Calculated properties

With DFT-r2SCAN, we obtain for tetragonal VGeO4 (No. 82) (-1% uniaxial strain along [001]) (remark: without LO-TO splitting) a highest-frequency Γ mode without LO–TO splitting of 908 1/cm.